compound & method & remark & length of the breaking W-H bond in the transition state [Å] & imaginary frequency of the transition state (magnitude, rigid slab) [cm⁻¹] & net Bader charge of the adsorbate at the transition state [e] & zero-point energy correction to the forward activation energy [eV] \\
\hline
reaction WH2Cp2* → WHCp2* + H* on W(110) & rev-vdW-DF2 & the barrier may be far too high, as the path may not begin at the reactant's lowest pose; it probably has a faster way to split & 2.19 & 594 & -1.71 & -0.11 \\